According to r2SCAN, In7Si2 (C2/m, no. 12) has a cell volume per atom of 26 Å³ per atom.